Simulation summary

* cubic indium sesquioxide, S dopant on an O site, charge +1, spin 1/2, about C1 symmetry, nucleus: In with 6 O at 2.12 to 2.25 Å, 3.57 Å from the atom with the most spin: hybrid DFT (HSE06) (remark: this charge is never the stable one; the isotropic part lacks core polarization) Fermi contact hyperfine parameter a of ¹¹⁵In -52.3 MHz, ¹¹⁵In anisotropic HF coupling A_aniso (A∥ = A_iso + 2A_aniso) -1.38 MHz